Computed values

At the r2SCAN ΔSCF on r2SCAN+rVV10 geometries level, a Pt atom (bonded to 4 C, and to Si of the surface) of intact adsorbed Pt(MeCp)Me3 on bare (100)-oriented silicon surface with asymmetric dimers in a primitive (2×2) pattern (adsorbate coverage of 0.85 per nm²) (remark: not checked against measurements; partly dissociated, with a bond stretched by over 18%; at best metastable, as a reacted form is lower; less sure, as electrons probably drifted into a level that the hole pulls down; less sure for a transition metal in a compound) shows a core-level Pt 4f7/2 binding-energy shift (relative to Pt bonded to 8 C in gaseous Pt(MeCp)Me3) of -0.43 eV and a final-state (screening) part of the Pt 4f7/2 shift (relative to Pt bonded to 8 C in gaseous Pt(MeCp)Me3) of -1.74 eV.
According to r2SCAN ΔSCF on r2SCAN+rVV10 geometries, a Pt atom (in C8H13Pt; bonded to 4 C, and to 3 Ir of the surface) of the adsorbed product of the step Pt(MeCp)Me3 → Pt(MeCp)Me2* + Me* on Ir(111) (clean surface) (adsorbate coverage of 0.98 per nm²) (remark: not checked against measurements; the product may have lower forms; less sure for a transition metal in a compound) has a core-level Pt 4f7/2 binding-energy shift (relative to Pt bonded to 8 C in gaseous Pt(MeCp)Me3, after adding the adsorbate-free surface's work function) of -1.30 eV, an initial-state part of the Pt 4f7/2 shift (relative to Pt bonded to 8 C in gaseous Pt(MeCp)Me3, after adding the adsorbate-free surface's work function) of 1.51 eV and a final-state (screening) part of the Pt 4f7/2 shift (relative to Pt bonded to 8 C in gaseous Pt(MeCp)Me3, after adding the adsorbate-free surface's work function) of -2.81 eV.
At the PBEsol ΔSCF on r2SCAN+rVV10 geometries level, a Pt atom (bonded to 8 C) of intact adsorbed Pt(MeCp)Me3 on bare amorphous InGaZnO4 (coverage 0.86 per nm²) (remark: not checked against measurements; one small patch, and a learned potential made the glass; less sure for a transition metal in a compound) shows a core-level Pt 4f7/2 binding-energy shift (relative to Pt bonded to 8 C in gaseous Pt(MeCp)Me3) of 0.58 eV.